At the r²SCAN level, neutral Br<sub>Cl</sub> in As1 Br2 Cl1 Sr3 (space group P4/mmm, #123) (28-atom host supercell) shows a mean outward displacement of first-shell atoms from the defect site of 0.066 Å and a maximum atomic displacement in the host lattice of 0.066 Å.

According to r²SCAN, neutral Ga<sub>B</sub> in As5 B1 Ga4 (space group I-4, #82) (40-atom host supercell) has a mean outward displacement of first-shell atoms from the defect site of 0.274 Å and a maximum atomic displacement in the host lattice of 0.275 Å.

At the r²SCAN level, neutral Ge<sub>Sn</sub> (site 2 of 4) in Ge3 Si5 Sn4 (space group Pmm2, #25) (24-atom host supercell) shows a mean outward displacement of first-shell atoms from the defect site of -0.129 Å and a maximum atomic displacement in the host lattice of 0.131 Å.

At the HSE06 level, neutral V<sub>N</sub> in La1 Mg1 N1 O1 (space group Pmc2<sub>1</sub>, #26) (32-atom host supercell) shows a mean outward displacement of first-shell atoms from the defect site of 0.142 Å and a maximum atomic displacement in the host lattice of 0.206 Å.

According to r²SCAN, neutral V<sub>Mg</sub> (next to 2 Al, 6 Ga and 4 Mg) in Mg-Ga-Al compound Mg<sub>6</sub>Ga<sub>5</sub>Al (space group Immm, #71) (36-atom host supercell) has a mean outward displacement of first-shell atoms from the defect site of -0.072 Å and a maximum atomic displacement in the host lattice of 0.210 Å.

At the r²SCAN level, neutral Vac<sub>Ta</sub> (site 3 of 3) in Ta<sub>3</sub>TiV<sub>2</sub>C<sub>6</sub> (tantalum titanium vanadium carbide) (space group P3m1, #156) (48-atom host supercell) shows a mean outward displacement of first-shell atoms from the defect site of 0.025 Å and a maximum atomic displacement in the host lattice of 0.139 Å.

According to r2SCAN+D3(BJ), a neutral Br vacancy (1-fold site) in TeBr4 (space group C2/c) (30-atom cell) has a mean outward displacement of first-shell atoms from the defect site of -0.121 Å and a maximum atomic displacement in the host lattice of 0.128 Å.

At the r²SCAN level, neutral V<sub>Ca</sub> (site 1 of 2) in As5 Ca8 P1 (space group I-4, #82) (28-atom host supercell) shows a mean outward displacement of first-shell atoms from the defect site of 0.017 Å and a maximum atomic displacement in the host lattice of 1.774 Å.

At the r²SCAN level, neutral V<sub>Zr</sub> in ZrPd<sub>2</sub>Si<sub>2</sub> (zirconium palladium silicide) (space group Cmc2<sub>1</sub>, #36) (30-atom host supercell) shows a mean outward displacement of first-shell atoms from the defect site of -0.015 Å and a maximum atomic displacement in the host lattice of 0.087 Å.

At the r²SCAN level, neutral V<sub>Cl</sub> in Cl1 Cu1 In2 Se3 (space group P1, #1) (35-atom host supercell) shows a mean outward displacement of first-shell atoms from the defect site of -0.695 Å and a maximum atomic displacement in the host lattice of 0.743 Å.

At the r²SCAN level, neutral Ga<sub>As</sub> (site 2 of 3) in Al2 As3 Ga4 P3 (space group Pm, #6) (24-atom host supercell) shows a mean outward displacement of first-shell atoms from the defect site of 0.017 Å and a maximum atomic displacement in the host lattice of 0.053 Å.

According to r²SCAN, a neutral Rh-on-Ta antisite (next to 8 Rh and 4 Ta) in Ta3IrRh2 (space group P4/mmm) (24-atom cell) has a mean outward displacement of first-shell atoms from the defect site of -0.024 Å and a maximum atomic displacement in the host lattice of 0.039 Å.

According to r²SCAN, neutral V<sub>Si</sub> (site 2 of 2) in Ba<sub>2</sub>ZnSi<sub>3</sub> (barium zinc silicide) (space group Fmmm, #69) (24-atom host supercell) has a mean outward displacement of first-shell atoms from the defect site of 0.091 Å and a maximum atomic displacement in the host lattice of 0.157 Å.

At the r²SCAN level, neutral V<sub>Mn</sub> in MnFeSi<sub>2</sub> (manganese iron silicide) (space group P2<sub>1</sub>, #4) (32-atom host supercell) shows a mean outward displacement of first-shell atoms from the defect site of -0.061 Å and a maximum atomic displacement in the host lattice of 0.196 Å.

At the PBEsol level, neutral V<sub>Ni</sub> (next to 2 Fe, 8 Ni and 2 Pt) in Mn-Fe-Pt-Ni compound MnFePt<sub>2</sub>Ni<sub>12</sub> (space group P4/mmm, #123) (32-atom host supercell) shows a mean outward displacement of first-shell atoms from the defect site of -0.023 Å and a maximum atomic displacement in the host lattice of 0.062 Å.

At the PBEsol level, neutral V<sub>Ca</sub> in monazite-type CaSeO<sub>4</sub> (24-atom host supercell) shows a mean outward displacement of first-shell atoms from the defect site of 0.178 Å and a maximum atomic displacement in the host lattice of 0.584 Å.

At the r²SCAN level, neutral V<sub>In</sub> in rock-salt InTe (32-atom host supercell) shows a mean outward displacement of first-shell atoms from the defect site of 0.032 Å and a maximum atomic displacement in the host lattice of 0.036 Å.

According to r²SCAN, a neutral Si vacancy in Li4Sr3Si2N6 (space group C2/m) (45-atom cell) has a mean outward displacement of first-shell atoms from the defect site of 0.259 Å and a maximum atomic displacement in the host lattice of 0.311 Å.

According to r²SCAN, neutral V<sub>Pd</sub> (site 2 of 3) in Pd-Cu compound Pd<sub>5</sub>Cu<sub>3</sub> (space group Cmmm, #65) (32-atom host supercell) has a mean outward displacement of first-shell atoms from the defect site of -0.045 Å and a maximum atomic displacement in the host lattice of 0.072 Å.

According to rVV10, neutral V<sub>Se</sub> (site 4 of 5) in Pt2 Se5 Te3 Ti2 (space group P3m1, #156) (36-atom host supercell) has a mean outward displacement of first-shell atoms from the defect site of -0.015 Å and a maximum atomic displacement in the host lattice of 0.083 Å.

According to r²SCAN, neutral V<sub>C</sub> (site 3 of 3) in Ta<sub>2</sub>NbC<sub>3</sub> (tantalum niobium carbide) (space group P-3m1, #164) (48-atom host supercell) has a mean outward displacement of first-shell atoms from the defect site of 0.050 Å and a maximum atomic displacement in the host lattice of 0.052 Å.

According to r²SCAN, a neutral As-on-Si antisite in Si3As4 (space group P-43m) (28-atom cell) has a mean outward displacement of first-shell atoms from the defect site of 0.141 Å and a maximum atomic displacement in the host lattice of 0.148 Å.

According to r2SCAN+D3(BJ), neutral V<sub>Sn</sub> in 2H-SnS<sub>2</sub> (space group P-3m1, #164) (27-atom host supercell) has a mean outward displacement of first-shell atoms from the defect site of -0.070 Å and a maximum atomic displacement in the host lattice of 0.074 Å.

According to r²SCAN, a neutral Co vacancy in CoZnSb (space group F-43m) (24-atom cell) has a mean outward displacement of first-shell atoms from the defect site of -0.012 Å and a maximum atomic displacement in the host lattice of 0.044 Å.

According to r²SCAN, neutral V<sub>Ca</sub> (site 1 of 2) in As1 Ca3 P2 (space group P-62m, #189) (36-atom host supercell) has a mean outward displacement of first-shell atoms from the defect site of 0.010 Å and a maximum atomic displacement in the host lattice of 0.148 Å.

At the PBEsol level, neutral V<sub>Sn</sub> (8-fold site) in Ag-Au-Cu-Sn compound AgAu<sub>3</sub>Cu<sub>2</sub>Sn<sub>2</sub> (space group Pm, #6) (32-atom host supercell) shows a mean outward displacement of first-shell atoms from the defect site of -0.091 Å and a maximum atomic displacement in the host lattice of 0.643 Å.

According to PBEsol, neutral V<sub>Sc</sub> in Sc-Co-Pt compound Sc<sub>2</sub>Co<sub>3</sub>Pt (space group P6<sub>3</sub>/mmc, #194) (36-atom host supercell) has a mean outward displacement of first-shell atoms from the defect site of -0.048 Å and a maximum atomic displacement in the host lattice of 0.380 Å.

According to r²SCAN, neutral V<sub>Na</sub> in F5 K1 Na1 Nb1 O1 (space group P4/nmm, #129) (36-atom host supercell) has a mean outward displacement of first-shell atoms from the defect site of 0.057 Å and a maximum atomic displacement in the host lattice of 0.191 Å.

At the r²SCAN level, a neutral Al vacancy (site 2 of 2) in Ga2Al4P3Sb3 (space group P-4m2) (24-atom cell) shows a mean outward displacement of first-shell atoms from the defect site of -0.184 Å and a maximum atomic displacement in the host lattice of 0.344 Å.

At the r²SCAN level, neutral V<sub>N</sub> in HfN (hafnium nitride) (space group P6<sub>3</sub>/mmc, #194) (36-atom host supercell) shows a mean outward displacement of first-shell atoms from the defect site of 0.018 Å and a maximum atomic displacement in the host lattice of 0.071 Å.

At the r²SCAN level, neutral V<sub>Ti</sub> in C49-TiSi<sub>2</sub> (30-atom host supercell) shows a mean outward displacement of first-shell atoms from the defect site of -0.090 Å and a maximum atomic displacement in the host lattice of 0.162 Å.

At the r²SCAN level, neutral V<sub>Al</sub> (site 1 of 2) in InAl<sub>4</sub>N<sub>5</sub> (indium aluminum nitride) (space group Imm2, #44) (50-atom host supercell) shows a mean outward displacement of first-shell atoms from the defect site of 0.249 Å and a maximum atomic displacement in the host lattice of 0.259 Å.